ωB97X-D3(BJ) predicts that gas-phase SiH₂Cl₂ activation by NiCl₂ through oxidative addition to yield NiH(SiHCl₂)Cl₂ (remark: spin-contaminated; a species has a lower, rearranged form; a species is a high-lying singlet, not what would really form) has a Si-H distance (broken bond, in the product) of 3.95 Å, a Si-H Mayer bond order (broken bond, in the product) of 0.05, a Ni-Si distance (new bond in the product) of 2.40 Å, a Ni-Si Mayer bond order (new bond in the product) of 0.51, a Ni-H distance (new bond in the product) of 1.55 Å and a Ni-H Mayer bond order (new bond in the product) of 0.58.
B3LYP-D4/C-PCM predicts that the second intermediate in the aqueous cleavage of the Si-H bond of SiH(CH3)2-H (a cluster model of hydrogen-rich SiC or SiCO) by OH⁻ (3 further explicit waters, etchant at 1 mol/L, associative path; at this point: with the bond broken and a new group on the center) has a Si-H distance (bond to the leaving group) of 3.469 Å, a Si-O distance (new bond) of 1.661 Å and an angle between the new bond and the bond to the leaving group of 37 degrees.